Compound; Space group; System; Theory; Result
Au1 Co6 Cu1; P2/m; -; DFT-r2SCAN; computed energy band gap 0.0 eV
In2AlP2As; Cm; -; GW (G0W0@r2SCAN); computed min. direct gap 1.780 eV
Al7 Nb2 Ni2 Ta1; Cm; -1.5% axial strain in the [010] direction; DFT-PBEsol; average volume per atom 15 Å³ per atom
Al1 Cr1 F6; R-3; -; RS-DDH; computed energy band gap 8.3 eV